Computed values

We ran DFT-PBEsol on Zn6S3SeTe2 (space group Cm) and found that its electron effective mass is 0.13 m_e.
We ran LAK on ZrIr7 (space group Fm-3m) and found that its density of states within about 0.2 eV of the Fermi level is 0.705 states/eV per atom.
When Mg4AuCu2Al (space group C2/m) is calculated with DFT (r2SCAN), the theoretical band gap is 0.00 eV.
When Cs2Rb2HgSb2 (space group R-3m) (+2% biaxial strain parallel to (0001), zero out-of-plane strain) is calculated with GLLB-SC, the theoretical smallest direct gap is 2.546 eV.
When C3H6S (space group P21/c) is calculated with DD-r²SCANH, the theoretical band gap is 4.55 eV.
When ScIrRh2 (space group P4/mmm) is calculated with MACE-MPA-0 (machine-learned potential), the formation energy is -0.60 eV/atom.
We ran r²SCAN+rVV10 on Y3Ni4As4 (space group Immm) and found that its formation energy is -1.05 eV/atom.
When ordered In0.8Ga0.2Sb0.4As0.6 (space group Cm) (biaxially strained by +1% in the (100) plane) is calculated with hybrid DFT (HSE06), the theoretical band gap is 0.15 eV.
When Mg2Ru3O8 (space group C2/m) is calculated with DFT (r2SCAN) (remark: doubtful: two programs disagree under PBEsol), the magnetic moment is 0.31 μB/atom.
When ordered W0.5Mo0.5Si2C3 (space group P3m1) is calculated with SevenNet-0 (machine-learned potential) (remark: without LO-TO splitting), the highest zone-center phonon is 834 cm-1.
When CdCN2 (space group P63/mmc) is calculated with PET-OMat-S (machine-learned potential), the bulk modulus is 87 GPa.
We ran MACE-MPA-0 (machine-learned potential) on Ag2PbMo2O8 (space group R-3m) and found that its bulk modulus is 60 GPa.
We ran hybrid DFT (HSE06) on ZnAl2B6 (space group P6/mmm) and found that its bulk modulus is 195 GPa.
We ran DFT-PBEsol on Be4CdTe5 (space group P3m1) and found that its hole mass (harmonic mean over directions) is 0.418 m_e.
When ordered RbZn0.5Hg0.5F3 (space group Fm-3m) is calculated with DFT-PBEsol, the mean electronic relative permittivity is 2.828, the long-wavelength refractive index (mean over directions) is 1.682 and the birefringence (extraordinary less ordinary index) is 0.000.
When CaGaSn4 (space group Immm) is calculated with DFT (r2SCAN), the theoretical band gap is 0.00 eV.
When Cr2TaMoC4 (space group P2/m) is calculated with vdW-DF2, the magnetic moment is 0.41 μB/atom.
When Li6PO5Br (space group F-43m) is calculated with DFT (r2SCAN), the volume is 10.8 Å³/atom.
When SnMoS4 (space group Pmma) (+1.6% biaxial strain in the (010) plane, other dimensions held) is calculated with optB88-vdW, the density of states within about 0.4 eV of the Fermi level is 0.364 states/eV per atom.
When Ag5Cu3 (space group I4mm) is calculated with hybrid DFT (HSE06), the theoretical band gap is 0.00 eV.
When AgPt4Zn3 (space group I4/mmm) is calculated with DFT-PBEsol (remark: without LO-TO splitting), the highest zone-center phonon is 221 cm-1.
When Li2ScMnSe4 (space group P2/m) is calculated with DFT-PBEsol, the magnetic moment is 0.50 μB/atom.
We ran DFT (r2SCAN) on Fe5Sn (space group P4/mmm) and found that its elastic constant C13 is 93.39 GPa, its elastic constant C33 is 198.5 GPa, its elastic constant C44 is 66.55 GPa, its largest spin moment on one atom is 2.946 μB and its Poisson's ratio (Hill average) is 0.329.
When ordered SnSe0.5Te0.5 (space group Pmn21) is calculated with evGW0@PBEsol, the theoretical band gap is 0.66 eV.
We ran DFT (r2SCAN) on YAg5 (space group C2/m) and found that its bulk modulus is 80 GPa.
We ran r²SCAN+rVV10 on NbMo2PtSe8 (space group P2/m) and found that its mean distance from the Nb site to its 6 nearest neighbours is 2.583 Å.
When Ne (space group Fm-3m) is calculated with r²SCAN+D3(BJ), the electron effective mass is 0.76 m_e. When Ne (solid, Fm-3m) is measured, the electron mass is 0.5 m_e (from Wannier series of methyl iodide impurity, impurity absorption spectra).
When TiVN2 (space group C2/m) (uniaxial strain ε = -0.75% along [001]) is calculated with LAK, the theoretical band gap is 0.00 eV.
When MnAs (space group Pnma) is calculated with DFT (LDA), the magnetic moment is 0.77 μB/atom. Experimentally, MnAs (phase not stated) has a saturation moment per atom of 1.7 μB (extrapolated to 50 at.% As and 0 K).
When Mn2In3 (space group P4/m) (in the unit cell of Ti2In3) is calculated with PBEsol+SOC, the density of states within about 0.2 eV of the Fermi level is 0.734 states/eV per atom, the largest spin moment on one atom is 3.493 μB and the largest orbital moment on one atom, in size is 0.023 μB.
We ran SCAN+rVV10 on Ba2Cr4As4N (space group Pmmm) (ferromagnetic) and found that its density of states within about 0.4 eV of the Fermi level is 0.422 states/eV per atom, its spin polarisation near the Fermi level is 43.44 % and its largest spin moment on one atom is 3.719 μB.
We ran DFT (r2SCAN) on Ga2GeO5 (space group C2/c) (remark: doubtful) and found that its hole mass (harmonic mean over directions) is 2.202 m_e.